DFT results

When Ti substituting for Pd in Pd in Fm-3m (1 in 27) is calculated with DFT-PBEsol, the substitutional energy is -3.5 eV.

We ran r2SCAN+SOC on neutral Rh on the Ge site (site 1 of 2) in ordered Ba0.5Ca0.5RhGe in P4mm (24-atom cell) and found that its DOS near EF (about ±0.4 eV) is 0.493 states/eV per atom.

We ran DFT-PBEsol on a substitutional Ga impurity at the Hf site in hafnium diboride in P-3m1 (1 in 18) and found that its cell length a is 3.116 Å, its length of lattice vector c is 3.462 Å, its ⟨dNN⟩ (dopant site, 12-fold coordination) is 2.506 Å and its volume change per atom is -0.270 %.

We ran SevenNet-l3i5 (machine-learned potential) on a substitutional Ag impurity at the Ir site (next to 1 Au and 6 La) in La6Ir2CoAu in R3 (1 in 6) and found that its substitutional energy is 1.4 eV.

We ran DFT-HSE06 on Cs2ZnSnTe2Se2 in C2 and found that its density ρ is 4.879 g/cm³, its average distance from each atom to its closest neighbor is 2.858 Å, its cell length a is 11.55 Å, its length of lattice vector b is 9.003 Å, its length of lattice vector c is 7.172 Å and its lattice parameter β (conventional cell) is 128.0 deg.

When a (10-11)-oriented surface of Rh4Ni in R-3m (9.2 Å film) is calculated with WC (remark: doubtful: it includes the strain energy of another functional's geometry), the surface energy γ is 2.9 J/m².

We ran HSEsol on neutral P on the Ir site in La2RuIrP2O2 in P-4m2 (32-atom cell) and found that its DOS near EF (about ±0.4 eV) is 0.127 states/eV per atom.

We ran TM on a (11-20)-cut slab of BaAuSn (about 12 Å thick, with Pb for the outermost Sn) and found that its work function φ is 3.5 eV.

We ran DFT-r2SCAN on a neutral vacancy on the In sublattice (site 1 of 7) in ordered In0.875Ga0.125As0.125Sb0.875 in P1 (48-atom cell) (remark: doubtful: the moment doesn't fit the electron count, so bands are partly filled on this k-mesh) and found that its total magnetic moment per cell is 0.725 μ_B and its largest atomic spin magnetic moment is 0.051 μ_B.

When a (010)-oriented surface of YNbIr2Sb2 in Pmn21 (9.0 Å film) is calculated with DFT-r2SCAN, the surface energy γ is 1.4 J/m².

When the (110) surface of Sc5Pt4Ga in P4/mmm (4.6 Å film) is calculated with DFT-PBEsol, the surface energy γ is 1.4 J/m².

We ran DFT-HSE06 on a substitutional Ir impurity at the Co site in ScRu2CoGa4 in R-3m (1 in 4) and found that its DOS near EF (about ±0.4 eV) is 0.251 states/eV per atom.

When Pt2Cu5Zn in Pbam is calculated with DFT-PBEsol, the cell length a is 5.232 Å, the length of lattice vector b is 10.47 Å and the length of lattice vector c is 3.652 Å.

We ran HSE12s on a (110)-oriented surface of TiVCrMn in P4mm (8.2 Å film) and found that its theoretical band gap is 0.0 eV.

When a (001)-oriented surface of RhPt2Pd8 in C2/m (17.7 Å film) is calculated with SOGGA, the DOS near EF (about ±0.2 eV) is 2.042 states/eV per atom.

When a substitutional Ga impurity at the Ge site (site 1 of 2) in ordered Hf0.5Ti0.5GeO4 in P2 (1 in 8) is calculated with DFT-r2SCAN, the cell length a is 4.554 Å, the length of lattice vector b is 5.471 Å, the length of lattice vector c is 4.926 Å, the ⟨dNN⟩ (dopant site, 6-fold coordination) is 1.989 Å and the volume change per atom is 0.787 %.

When a neutral native N interstitial in CaGa2SiN4 in I-42m (32-atom cell) is calculated with DSH, the theoretical largest eigenvalue gap in the neighborhood of the Fermi level is 2.888 eV, the theoretical occupied-unoccupied gap is 2.888 eV, the total magnetic moment per cell is 1 μ_B and the largest atomic spin magnetic moment is 0.370 μ_B.

We ran PBEsol+DMFT on Cd4FeOTe4 in I-4 and found that its maximum PM-phase persistent d-shell moment is 3.145 μ_B and its largest unscreened (instantaneous) d-shell local moment is 3.216 μ_B.

When a (100)-oriented surface of ordered In0.2Al0.8P0.2Sb0.8 in I-4 (19.2 Å film) is calculated with DFT-PBEsol, the EA is 4.3 eV.

When a (100)-oriented surface of distrontium cerate in Pbam (9.1 Å film) is calculated with DFT-PBEsol, the EA is 3.0 eV.

When a substitutional Pt impurity at the Ti site in ramsdellite-type titanium dioxide (1 in 8) is calculated with MACE-MPA-0 (machine-learned potential), the substitutional energy is 7.9 eV.

When La4Y2C3Se3 in C2/m is calculated with DFT-HSE06, the harmonic mean of the directional hole effective masses is 0.362 mₑ.

We ran DFT-HSE06 on a substitutional Au impurity at the Te site (site 3 of 3) in monoclinic arsenic telluride (1 in 18) (remark: doubtful: it includes the strain energy of another functional's geometry) and found that its substitutional energy is 1.3 eV.

When a (010)-oriented surface of Tl3Cd2I7 in Pbam (7.4 Å film) is calculated with DFT-PBEsol, the ionization energy is 5.8 eV.